PBEsol+D3(BJ) gives ordered Al1.25Ga0.75GeO5 (#1) (remark: doubtful: it includes the strain energy of another functional's geometry) a formation energy referenced to the Pnnm phases of Ga2GeO5 and Al2GeO5 of 0.569 meV/atom.